First-principles data

Calculations on AgAlSe₂ (P-4m2, no. 115) with PBEsol yield a shear modulus (Hill average) of 17.83 GPa, a Young's modulus (Hill average) of 48.84 GPa, an elastic constant C11 of 93.75 GPa, an elastic constant C12 of 35.23 GPa, an elastic constant C13 of 54.70 GPa and an elastic constant C33 of 85.69 GPa.